Computed values

- HfSnS4 in P21, (100) surface, 12.4 Å film: RPBE electron affinity (EA) 5.73 eV
- rhombohedral InGaAl2P4 (11-20) surface in R3m, rhombohedral, 9.8 Å thin film: DFT (PBEsol) electron affinity (EA) 4.54 eV
- orthorhombic InAlN2 (010) surface in Pmc21, orthorhombic, 11.6 Å thin film: DFT (PBE) electron affinity (EA) 4.19 eV
- orthorhombic HfZrO4 (100) surface in Cmmm, orthorhombic, 6.9 Å thin film: rev-vdW-DF2 (remark: doubtful: the cell isn't fully relaxed) electron affinity (EA) 3.62 eV